Computed values

## ScSiSe (P4/nmm), spin-orbit: if heavy
r2SCAN meta-GGA results
phonon contribution to the resistivity at room temperature along the best-conducting axis: 16.51 μΩ·cm
maximum-to-minimum directional resistivity ratio: 10.36
Ziman resistivity ρ<sub>e</sub>-ph at T = 77 K (r²SCAN plus SOC correction, if any): 2.48 μΩ·cm
(1/ρ)(dρ/dT) of the phonon-limited resistivity at room temperature in r2SCAN with any SOC correction: 0.387 % per K
r2SCAN Drude scattering time τ of electrons at room temperature, including any SOC correction: 8.1 fs
r²SCAN intraband plasma frequency with spin-orbit coupling correction, if any: 5.06 eV

## CuPtNiFe (Pmmm)
DFT (PBEsol) results
phonon contribution to the resistivity at room temperature along the best-conducting axis: 3.30 μΩ·cm
average phonon-limited current spin polarization: 87 %
magnitude of the average transport spin polarization (electron–phonon scattering only): 87 %
highest spin polarisation of the phonon-limited conductivity along any direction: 90 %

## TiZn3Si (P4/nmm), spin-orbit: if heavy
r2SCAN meta-GGA results
phonon contribution to the resistivity at room temperature along the best-conducting axis: 22.39 μΩ·cm
maximum-to-minimum directional resistivity ratio: 1.64
Ziman resistivity ρ<sub>e</sub>-ph at T = 77 K (r²SCAN plus SOC correction, if any): 3.70 μΩ·cm
(1/ρ)(dρ/dT) of the phonon-limited resistivity at room temperature in r2SCAN with any SOC correction: 0.374 % per K
r2SCAN Drude scattering time τ of electrons at room temperature, including any SOC correction: 12.6 fs
r²SCAN intraband plasma frequency with spin-orbit coupling correction, if any: 3.89 eV

## GaPdLi (P-3m1), spin-orbit: if heavy
r2SCAN meta-GGA results
phonon contribution to the resistivity at room temperature along the best-conducting axis: 8.38 μΩ·cm
maximum-to-minimum directional resistivity ratio: 1.09
Ziman resistivity ρ<sub>e</sub>-ph at T = 77 K (r²SCAN plus SOC correction, if any): 1.55 μΩ·cm
(1/ρ)(dρ/dT) of the phonon-limited resistivity at room temperature in r2SCAN with any SOC correction: 0.362 % per K
r2SCAN Drude scattering time τ of electrons at room temperature, including any SOC correction: 10.9 fs
r²SCAN intraband plasma frequency with spin-orbit coupling correction, if any: 7.13 eV

## AgHfMgB<sub>3</sub> (P-3m1)
DFT (PBEsol) results
phonon contribution to the resistivity at room temperature along the best-conducting axis: 8.90 μΩ·cm
maximum-to-minimum directional resistivity ratio: 4.07
phonon-limited electrical resistivity at 77 K from the Ziman formula: 1.87 μΩ·cm
temperature coefficient of the phonon-limited resistivity at room temperature: 0.410 % per K
τ<sub>Drude</sub>(300 K): 27.7 fs
ħω_p (PBEsol): 3.85 eV

## TiZrN<sub>2</sub> (R-3m)
DFT (PBEsol) results
phonon contribution to the resistivity at room temperature along the best-conducting axis: 14.69 μΩ·cm
maximum-to-minimum directional resistivity ratio: 1.09
phonon-limited electrical resistivity at 77 K from the Ziman formula: 1.21 μΩ·cm
temperature coefficient of the phonon-limited resistivity at room temperature: 0.435 % per K
τ<sub>Drude</sub>(300 K): 5.5 fs
ħω_p (PBEsol): 7.59 eV

## MgSc<sub>5</sub>B<sub>4</sub>N<sub>4</sub> (R-3m), spin-orbit: if heavy
r2SCAN meta-GGA results
phonon contribution to the resistivity at room temperature along the best-conducting axis: 22.59 μΩ·cm
maximum-to-minimum directional resistivity ratio: 125.07
Ziman resistivity ρ<sub>e</sub>-ph at T = 77 K (r²SCAN plus SOC correction, if any): 1.05 μΩ·cm
(1/ρ)(dρ/dT) of the phonon-limited resistivity at room temperature in r2SCAN with any SOC correction: 0.542 % per K
r2SCAN Drude scattering time τ of electrons at room temperature, including any SOC correction: 23.0 fs
r²SCAN intraband plasma frequency with spin-orbit coupling correction, if any: 2.51 eV

## 211 MAX phase AlV<sub>2</sub>C, spin-orbit: if heavy
r2SCAN meta-GGA results
phonon contribution to the resistivity at room temperature along the best-conducting axis: 13.79 μΩ·cm
maximum-to-minimum directional resistivity ratio: 4.44
Ziman resistivity ρ<sub>e</sub>-ph at T = 77 K (r²SCAN plus SOC correction, if any): 1.08 μΩ·cm
(1/ρ)(dρ/dT) of the phonon-limited resistivity at room temperature in r2SCAN with any SOC correction: 0.458 % per K
r2SCAN Drude scattering time τ of electrons at room temperature, including any SOC correction: 15.6 fs
r²SCAN intraband plasma frequency with spin-orbit coupling correction, if any: 4.11 eV

## Al<sub>4</sub>RuMo<sub>2</sub>B<sub>2</sub> (I-4m2)
r2SCAN meta-GGA results
phonon contribution to the resistivity at room temperature along the best-conducting axis: 22.38 μΩ·cm

## TiFeCo4Ge2 (I41/amd)
DFT (PBEsol) results
phonon contribution to the resistivity at room temperature along the best-conducting axis: 60.08 μΩ·cm
average phonon-limited current spin polarization: -1 %
magnitude of the average transport spin polarization (electron–phonon scattering only): 1 %
highest spin polarisation of the phonon-limited conductivity along any direction: 17 %

## NaMn2Ge2 (I4/mmm)
DFT (PBEsol) results
phonon contribution to the resistivity at room temperature along the best-conducting axis: 32.89 μΩ·cm
magnitude of the average transport spin polarization (electron–phonon scattering only): 0.00 %
highest spin polarisation of the phonon-limited conductivity along any direction: 0.00 %

## Zr<sub>2</sub>MgH<sub>6</sub> (P-3m1)
DFT (PBEsol) results
phonon contribution to the resistivity at room temperature along the best-conducting axis: 19.13 μΩ·cm
maximum-to-minimum directional resistivity ratio: 437.87
phonon-limited electrical resistivity at 77 K from the Ziman formula: 4.49 μΩ·cm
temperature coefficient of the phonon-limited resistivity at room temperature: 0.389 % per K
τ<sub>Drude</sub>(300 K): 22.3 fs
ħω_p (PBEsol): 2.76 eV

## K8LiTe (P3m1)
DFT (PBEsol) results
phonon contribution to the resistivity at room temperature along the best-conducting axis: 8.20 μΩ·cm
maximum-to-minimum directional resistivity ratio: 10.28
phonon-limited electrical resistivity at 77 K from the Ziman formula: 2.69 μΩ·cm
temperature coefficient of the phonon-limited resistivity at room temperature: 0.340 % per K
τ<sub>Drude</sub>(300 K): 40.4 fs
ħω_p (PBEsol): 3.21 eV

## Zr<sub>5</sub>KN<sub>6</sub> (P-6m2)
r2SCAN meta-GGA results
phonon contribution to the resistivity at room temperature along the best-conducting axis: 90.79 μΩ·cm

## YNa<sub>2</sub>O<sub>2</sub> (P-3m1), spin-orbit: if heavy
r2SCAN meta-GGA results
phonon contribution to the resistivity at room temperature along the best-conducting axis: 4.36 μΩ·cm
maximum-to-minimum directional resistivity ratio: 574.69
Ziman resistivity ρ<sub>e</sub>-ph at T = 77 K (r²SCAN plus SOC correction, if any): 0.75 μΩ·cm
(1/ρ)(dρ/dT) of the phonon-limited resistivity at room temperature in r2SCAN with any SOC correction: 0.392 % per K
r2SCAN Drude scattering time τ of electrons at room temperature, including any SOC correction: 77.6 fs
r²SCAN intraband plasma frequency with spin-orbit coupling correction, if any: 3.11 eV

## Cu<sub>2</sub>LiO<sub>3</sub> (Pmmn)
DFT (PBEsol) results
phonon contribution to the resistivity at room temperature along the best-conducting axis: 6.98 μΩ·cm
maximum-to-minimum directional resistivity ratio: 32.96
phonon-limited electrical resistivity at 77 K from the Ziman formula: 1.89 μΩ·cm
temperature coefficient of the phonon-limited resistivity at room temperature: 0.436 % per K
τ<sub>Drude</sub>(300 K): 21.7 fs
ħω_p (PBEsol): 3.41 eV